* dissociation of adsorbed Si₂H₆ into adsorbed SiH₃SiH₂ and H on Cl-precovered Mo(321) (7.2 Cl atoms per nm²), in-plane cell area 1.11 nm²: RPBE//rev-vdW-DF2 (remark: the layer rearranges into a higher form than its reference, and a lower one may exist) energy of the transition state relative to the gas-phase reactant 0.80 eV
* dissociation of adsorbed Ru(CO)₅ into adsorbed Ru(CO)₄ and CO on Al-terminated RuAl(100) with 16.1 preadsorbed H atoms per nm², in-plane cell area 1.61 nm²: r2SCAN+rVV10//rev-vdW-DF2 (remark: the same calculation in rev-vdW-DF2 missed its lab check on clean surfaces' barriers; any barrier to entering the layer is left out) energy of the transition state relative to the gas-phase reactant -1.97 eV